First-principles data

At the r²SCAN+rVV10 level, the band of the N-C stretch of CH3 bonded to N (mixed with the C-C stretch of CH3 bonded to C; N-C stretch of CH2 bonded to C and N; 5 modes per cell) at the reacting site after the step Hf(NEtMe)4 → Hf(NEtMe)3* + NEtMe* on adsorbate-free α-quartz SiO2(0001) closed by ≡Si-O-Si≡ bridges (supercell cross-section 1.4 nm²) (remark: such values missed their lab check in r2SCAN+rVV10; the product may have lower forms) shows a harmonic vibrational frequency of the band's lowest mode of 988 cm⁻¹ and a harmonic wavenumber of the highest mode in the band of 1014 cm⁻¹.